At the binary-encounter-Bethe (BEB) theory on Hartree-Fock orbitals with an ωB97M-V threshold level, gaseous As(OH)3 (name: trihydroxyarsine) (remark: this method missed its lab check) shows a peak total electron-impact ionisation cross-section of 8.13 Å².

According to binary-encounter-Bethe (BEB) theory on Hartree-Fock orbitals with an ωB97M-V threshold, gaseous Zn(CH2tBu)Cl (name: chloro(neopentyl)zinc) (remark: this method missed its lab check) has a peak total electron-impact ionisation cross-section of 18.7 Å².